With transition-state theory on ωB97M-V//r²SCAN+rVV10, we obtain for (cyclopentadienyl)tris(dimethylamido)hafnium adsorbed on a full inhibitor layer of trimethoxy(phenyl)silane (bound by SiPh(OMe)3 + H* → SiC8H11O2* + CH4O; 2.5 per nm²) on amorphous HfO2 with 6.7 OH per 100 Å² of surface (at a gas pressure of 10 Pa, in a 1.19 nm² simulation cell) (remark: not checked against measurements; one patch of a glass that a learned potential made; with estimated vibrations) a log10 of the equilibrium fractional coverage of the molecular (non-dissociated) precursor state at 250 °C, ignoring its reactions of -7.3.